DFT results

Calculations on a Zn atom (bonded to 4 O at 1.91 to 2.13 Å) in InGaZnO4 (amorphous, low density, 4.75 g/cm³) (pristine, quenched model 2) with r2SCAN with semicore states (remark: such values missed their lab check; a learned potential made the glass) yield a quadrupole coupling C_Q of ⁶⁷Zn of 23.5 MHz.